DFT results

| Compound | Space group | experiment | Functional | Remark | Total magnetic moment per atom [μB per atom] |
|---|---|---|---|---|---|
| ZnTeO₄ | P2₁/c | - | r2SCAN meta-GGA | - | 0.00 |
| Fe₃Ni₄Ga | I4/mmm | - | r2SCAN meta-GGA | - | 1.40 |
| LaAuTl₂ | Cmcm | - | r²SCAN+rVV10 | - | 0.00 |
| β-Ta₃Ge | - | - | OFR2 | - | 0.00 |
| BaSr₄O₅ | I4/m | - | r2SCAN meta-GGA | - | 0.00 |
| TiV₈W₃ | P3m1 | - | r2SCAN meta-GGA | - | 0.00 |
| CoMn2O4 | I41/amd | CoMn2O4 (spinel): saturation moment per atom 0.014 μB (4 K) | r²SCAN+U | the magnetic order is undecided | 0.00 |
| MnZr₇(P₂O₇)₈ | P1̄ | - | PBE0 | the magnetic order is undecided | 0.04 |